SrAg6In4 (space group P-6)
functional: r²SCAN
heat of formation: -0.18 eV per atom

Mg2IrAg (space group P4/mmm)
functional: r²SCAN
remark: metallic, and in good metals electrons carry most of the heat
bulk-to-shear modulus ratio: 2.11
longitudinal sound velocity: 4.22 km/s
v_t: 2.28 km/s
average sound velocity: 2.54 km/s
characteristic Debye temperature Θ: 299 K
amorphous limit of the lattice thermal conductivity: 0.76 W/(m·K)

Mg9Si5 (space group R32)
functional: r2SCAN shifted to the HSE06 gap
index of refraction at 589 nm for light polarized perpendicular to the c-axis: 5.65
refractive index at 589 nm for light polarized along c: 6.40

iron oxyfluoride (space group I4_1/a)
functional: r2SCAN+U
energy offset ΔE to the next same-spin valence band: 0.00 eV

Li8FeO6 (space group P-1)
functional: r2SCAN+U
magnetic moment per atom: 0.00 μ_B/atom

C12H8N6O2S (space group C2/c)
functional: HSE06
calculated electronic band gap: 3.87 eV

ZrPtGa (space group P-62c)
functional: r²SCAN
G: 81.3 GPa
Young's modulus: 210 GPa
Poisson's coefficient ν: 0.29
density ρ: 11.2 g/cc
bulk modulus −V(∂P/∂V): 169 GPa
A^U: 0.11

Na3BaSr2BiSb2 (space group Amm2)
functional: r2SCAN shifted to the HSE06 gap + spin-orbit coupling
calculated absorption onset energy minus bandgap: 0.27 eV
direct absorption edge (α = 10 μm⁻¹): 1.92 eV
589 nm absorption coefficient due to k-conserving transitions: 17 per μm
ideal solar cell efficiency η (thickness L = 0.5 μm, direct absorption): 25.1 %

PbCrSbO6 (space group P-31c)
functional: r2SCAN+U shifted to the HSE06 gap
calculated absorption onset energy minus bandgap: 0.37 eV
direct absorption edge (α = 10 μm⁻¹): 2.74 eV
589 nm absorption coefficient due to k-conserving transitions: 1.8 per μm
ideal solar cell efficiency η (thickness L = 0.5 μm, direct absorption): 22.0 %

CaCu8Zn3 (space group P3m1)
functional: r²SCAN
atomic volume: 13.8 Å^3/atom

NiZrBr6 (space group P-31m)
functional: r2SCAN+U+rVV10
average spin moment per Ni atom including induced moments: 2 μB

Y5AgAu2 (space group I4/mcm)
functional: r²SCAN
minimum Y–Au interatomic distance: 2.97 angstrom
minimum Y–Ag interatomic distance: 3.19 angstrom